Q: What does r2SCAN ΔSCF on r2SCAN+rVV10 geometries give for a surface Ge atom (bonded to 4 Ge; 1.6 Å below the surface's top heavy atom; one of 8 alike) of clean Ge(100)-p(2×2) surface with asymmetric dimers (remark: a 3p hole stands in for the 3d one)?
A: The vacuum-referenced Ge 3d5/2 core-level binding energy calibrated against one experimental peak is 33.65 eV, the ΔBE(Ge 3d5/2) vs. the substrate peak is -0.15 eV, the Ge 3d5/2 CLS in the initial-state approximation, relative to the substrate peak is -0.11 eV and the final-state contribution to the Ge 3d5/2 core-level shift relative to the substrate peak is -0.04 eV.

Task: estimate the HSE06 ΔSCF on r2SCAN+rVV10 geometries result for a surface Ge atom (bonded to 2 H and 2 Si; 0.1 Å above the adsorbate-free surface's top heavy atom) beside reacted F2 (split into 2 × F (on Si)) on (2×1)-reconstructed Si0.5Ge0.5(100) with each dimer atom capped by a single H (adsorption density 0.82 nm⁻²) (remark: one random arrangement of the alloy; a 3p hole stands in for the 3d one; other products may be lower).
Answer: Ge 3d5/2 binding energy (referenced to the vacuum level of the adsorbate-free surface, calibrated to one measured line) 34.05 eV and ΔBE(Ge 3d5/2) vs. the substrate peak 0.36 eV